With r2SCAN meta-GGA, we obtain for MnPd3Ge2 (Pmc21) a ΔH_f of -0.45 eV/atom.
Calculations on YZr3N4 (R-3m) with r2SCAN meta-GGA yield a ΔH_f of -1.95 eV/atom.
When SnO2 (cassiterite, P42/mnm) is measured, the formation enthalpy is -581 kJ/mol (298 K). With r2SCAN+rVV10, we obtain for SnO2 (P-3m1) a ΔH_f of -1.71 eV/atom.
With HSE06 hybrid DFT, we obtain for CaY2Te4 (P2/m) a ΔH_f of -1.72 eV/atom.
Calculations on GaAlI4 (Pnna) with HSE06 hybrid DFT yield a ΔH_f of -0.68 eV/atom.
Calculations on alpha′-FeCo with r2SCAN meta-GGA yield a ΔH_f of -0.22 eV/atom.
With r2SCAN+rVV10, we obtain for GaAl4Sb5 (R3m) a ΔH_f of -0.23 eV/atom.
Calculations on AgZnGaTe3 (I-42d) with r2SCAN meta-GGA yield a ΔH_f of -0.41 eV/atom.
With HSE06 hybrid DFT, we obtain for Ba2SiTe4 (P21/m) a ΔH_f of -1.25 eV/atom.
Calculations on Sr4Nb3O10 (I4/mmm) with r2SCAN+rVV10 yield a ΔH_f of -3.14 eV/atom.
Calculations on La2CuGa (Pmmn) with r2SCAN meta-GGA yield a ΔH_f of -0.40 eV/atom.
Calculations on Zr4BN2 (Cmcm) with r2SCAN meta-GGA yield a ΔH_f of -1.34 eV/atom.